Calculated properties

With LAK ΔSCF on r2SCAN geometries, we obtain for an O atom (of a hydroxyl; neighbours Ga at 2.03 Å (which has 5 O), In at 2.08 Å (4 O); H at 0.981 Å; 0.98 Å from the defect) at interstitial H (charge +1; as a hydroxyl; nearest metals Ga at 2.4 Å, In at 2.7 Å, Ga at 2.8 Å, Zn at 2.9 Å and In at 3.5 Å) in InGaZnO4 (amorphous, low density, 5.53 g/cm³) (remark: a learned potential made the glass; without the cell's charged background, about 0.2 eV higher per unit of positive charge) a core-level O 1s binding-energy shift (relative to its element's mean in the defect-free film) of 2.15 eV.

With PBEsol ΔSCF on r2SCAN geometries, we obtain for the Si–O complex (Si_Ga–O_i) in β-Ga2O3 in #12 (charge -1, on the Ga site with 4 O at 1.84 to 1.87 Å, atom: O with 1 Si at 1.70 Å, 2 Ga at 1.90 to 2.02 Å and 1 O at 2.22 Å, part of the defect) (remark: such values missed their lab check) a core-level O 1s binding-energy shift (relative to the mean over O's sites in the perfect crystal) of -1.76 eV.

With HSE06 ΔSCF on r2SCAN geometries, we obtain for an O atom (neighbours Ga at 1.80 Å (which has 4 O), Zn at 1.88 Å (4 O), Zn at 2.03 Å (4 O)) in amorphous Ga-Zn oxide (Ga:Zn = 1:1) (defect-free, quenched sample 2) (remark: not checked against measurements; a learned potential made the glass) a core-level O 1s binding-energy shift (relative to its element's mean in the defect-free film) of -0.23 eV.

Calculations on an O atom (bonded to 1 H at 0.98 Å, 1 Zn at 2.13 Å and 2 In at 2.20 to 2.32 Å; bonded to the added H; 7.3 Å into the amorphous In3GaZn2O8 from the interface) at an O vacancy with added 2 H (charge +4; 5.7 Å into the amorphous In3GaZn2O8 from the interface) in a stack of amorphous In3GaZn2O8 capped with amorphous Al2O3 with r2SCAN ΔSCF on HSE06 geometries (remark: atoms' shifts narrowly missed their lab check; one small model of the interface; includes a wider rearrangement of the stack; the passivant doesn't stay bonded at the defect; the defect has rebonded away from its first site) yield a core-level O 1s binding-energy shift (relative to the same atom without the defect) of 3.10 eV.

With PBEsol ΔSCF on r2SCAN geometries, we obtain for Bi on the Al site in α-Al2O3 in #167 (charge 0, atom: O with 4 Al at 1.87 to 2.05 Å, 3.1 Å from the defect) (remark: such values missed their lab check) a core-level O 1s binding-energy shift (relative to the perfect crystal) of 0.01 eV.

Calculations on F on the O site in hafnon (HfO4Si) (charge +1, atom: O with 1 Si at 1.59 Å and 2 Hf at 2.17 to 2.26 Å, 2.4 Å from the defect) with HSE06 ΔSCF on r2SCAN geometries (remark: such values missed their lab check) yield a core-level O 1s binding-energy shift (relative to the perfect crystal) of 0.89 eV.

With LAK ΔSCF on r2SCAN geometries, we obtain for an O atom (bonded to 1 Nb at 1.94 Å and 2 Hf at 2.05 to 2.24 Å; bonded to the added Nb; 4.3 Å into the monoclinic HfO2(010) from the electrode's outer plane) at Nb on Hf's site (2.9 Å into the monoclinic HfO2(010) from the electrode's outer plane) in a stack of metal-insulator-metal stack of monoclinic (010) HfO2 with (001) TiN electrodes and an additional oxygen dose of 3.7 × 10¹⁴ atoms/cm² (remark: atoms' shifts narrowly missed their lab check; one small model of the interface; the shift's zero is unsure by a few tenths of an eV) a core-level O 1s binding-energy shift (relative to the mean line 3 to 5.5 Å from the metal in the monoclinic HfO2(010) without the defect) of -0.36 eV.

Calculations on an O atom (in C6H17HfN2O2; bonded to O and Hf) of the adsorbed product of the step O-Hf(NEtMe)3* + H2O2 → O-Hf(NEtMe)2(OOH)* + HNEtMe (earlier: Hf(NEtMe)4 binds at O-H and loses NEtMe as HNEtMe) on α-cristobalite SiO2(101) slab with single (Q3) silanols at a coverage of 4.9 nm⁻² (at a coverage of 0.61/nm²) with HSE06 ΔSCF on r2SCAN+rVV10 geometries (remark: not checked against measurements; the product may have lower forms; less sure, as electrons probably drifted into a level that the hole pulls down) yield a core-level O 1s binding-energy shift (relative to O bonded to H and O in gaseous H2O2) of -3.07 eV.

Calculations on an O atom (in C12H15HfO; bonded to H and Hf, and to Hf of the surface; donating an H bond to O) of the adsorbed product of the step O-Hf(MeCp)2(OMe)* + H2O → O-Hf(MeCp)2(OH)* + MeOH (earlier: Hf(MeCp)2Me(OMe) binds at O-H and loses Me as CH4) on OH-terminated m-HfO2(-111) (terminal OH: 2.3 nm⁻², bridging OH: 2.3 nm⁻²) (at a coverage of 0.76/nm²) with HSE06 ΔSCF on r2SCAN+rVV10 geometries (remark: not checked against measurements; the product may have lower forms) yield a core-level O 1s binding-energy shift (relative to O bonded to 2 H in gaseous H2O) of -2.97 eV.

Calculations on an O atom (bonded to 3 Al at 1.76 to 2.01 Å; 1.3 Å into the amorphous Al2O3 from the interface) in a stack of orthorhombic-phase (100) Hf0.5Zr0.5O2 on top of a-Al2O3 with PBEsol ΔSCF on HSE06 geometries (remark: atoms' shifts narrowly missed their lab check; one small model of the interface; the alloy is an ordered stand-in; includes this model's interface dipole) yield a core-level O 1s binding-energy shift (relative to the mean line inside the orthorhombic Hf0.5Zr0.5O2) of 1.00 eV, an initial-state part of the O 1s shift (relative to the mean line inside the orthorhombic Hf0.5Zr0.5O2) of 0.11 eV and a final-state (screening) part of the O 1s shift (relative to the mean line inside the orthorhombic Hf0.5Zr0.5O2) of 0.89 eV.

With PBEsol ΔSCF on HSE06 geometries, we obtain for an O atom (bonded to 3 Ga at 1.87 to 1.92 Å; 3.0 Å from the defect's centre; 4.6 Å into the amorphous InGaZnO4 from the interface) at an O vacancy (charge +2; 6.5 Å into the amorphous InGaZnO4 from the interface) in a stack of amorphous HfO2 on amorphous InGaZnO4 (remark: atoms' shifts narrowly missed their lab check; one small model of the interface) a core-level O 1s binding-energy shift (relative to the same atom without the defect) of 0.19 eV, an initial-state part of the O 1s shift (relative to the same atom without the defect) of 0.19 eV and a final-state (screening) part of the O 1s shift (relative to the same atom without the defect) of 0.00 eV.

Calculations on an O atom (bonded to 1 Ga at 1.83 Å, 1 Zn at 2.03 Å and 1 In at 2.15 Å; 2.7 Å from the defect's centre; 3.9 Å into the amorphous InGaZnO4 from the interface) at an O vacancy with added H (charge +3; 1.8 Å into the amorphous InGaZnO4 from the interface) in a stack of amorphous InGaZnO4 capped with amorphous SiO2 with HSE06 ΔSCF (remark: atoms' shifts narrowly missed their lab check; one small model of the interface; includes a wider rearrangement of the stack; atoms move off their sites; the passivant doesn't stay bonded at the defect) yield a core-level O 1s binding-energy shift (relative to the same atom without the defect) of 0.55 eV.

With PBEsol ΔSCF on HSE06 geometries, we obtain for an O atom (bonded to 1 H at 0.97 Å and 2 In at 2.17 to 2.18 Å; bonded to the added H; 5.6 Å into the amorphous In2O3 from the interface) at an O vacancy with added 2 H (charge +4; 2.1 Å into the amorphous In2O3 from the interface) in a stack of amorphous In2O3 capped with amorphous HfO2 (remark: atoms' shifts narrowly missed their lab check; one small model of the interface; the passivant doesn't stay bonded at the defect) a core-level O 1s binding-energy shift (relative to the same atom without the defect) of 2.71 eV, an initial-state part of the O 1s shift (relative to the same atom without the defect) of 1.94 eV and a final-state (screening) part of the O 1s shift (relative to the same atom without the defect) of 0.77 eV.

Calculations on an O atom (neighbours In at 2.11 Å (which has 5 O), In at 2.18 Å (6 O), In at 2.18 Å (6 O), In at 2.46 Å (6 O)) in amorphous In-Ga-Zn oxide (In:Ga:Zn = 2:1:2) (defect-free, quenched sample 2) with r2SCAN ΔSCF (remark: not checked against measurements; a learned potential made the glass) yield a core-level O 1s binding-energy shift (relative to its element's mean in the defect-free film) of -0.17 eV.

With LAK ΔSCF on r2SCAN geometries, we obtain for an O atom (neighbours Zn at 2.09 Å (which has 4 O), In at 2.10 Å (5 O), In at 2.12 Å (6 O), Zn at 2.16 Å (4 O); 2.45 Å from the defect) at an O vacancy holding one H (charge -1; as H on metal; the missing O was bonded to 1 In and 2 Zn; nearest metals Zn at 1.8 Å, Zn at 2.0 Å, In at 2.2 Å, In at 3.2 Å and Zn at 3.3 Å) in indium zinc oxide (amorphous, 1 In per 2 Zn) (remark: not checked against measurements; a learned potential made the glass; it may ionize in a larger cell; metals trap two of the electrons, and in HSE06 such forms are almost never as stable as charge +1; without the cell's charged background, about 0.2 eV higher per unit of positive charge) a core-level O 1s binding-energy shift (relative to its element's mean in the defect-free film) of 0.30 eV.

Calculations on an O atom (bonded to 2 Si at 1.63 to 1.64 Å with an angle of 146°; at the Si/SiO2 interface at the channel's upper face) in a stack of aluminum-doped HfO2/SiO2 on (001) silicon with PBEsol ΔSCF on HSE06 geometries (remark: atoms' shifts narrowly missed their lab check; one small model of the interface) yield a core-level O 1s binding-energy shift (relative to the mean line inside the amorphous SiO2 on the channel's upper face) of -1.08 eV, an initial-state part of the O 1s shift (relative to the mean line inside the amorphous SiO2 on the channel's upper face) of 0.00 eV and a final-state (screening) part of the O 1s shift (relative to the mean line inside the amorphous SiO2 on the channel's upper face) of -1.08 eV.